| compound | space group | system | theory | remark | heat of solution of bulk indium at the Ti-rich limit [eV] | heat of solution of bulk indium at the B-rich limit [eV] |
|---|---|---|---|---|---|---|
| titanium boride TiB2 | P6/mmm | In_Ti, element-rich limits at μi = μi(pure element) or where a vacancy formation energy reaches zero, other compounds neglected | RPBE on r2SCAN geometries | not checked against measurements; may not be converged with the cell's size | 6.79 | 3.68 |